Computed values

Task: estimate the the RPA on formation and cohesion (on r2SCAN's orbitals) result for hexagonal ScPt2B [P6222].
Answer: RPA energy of formation ΔEf -0.91 eV per atom and atomisation energy per atom within the random phase approximation (RPA) 6.08 eV per atom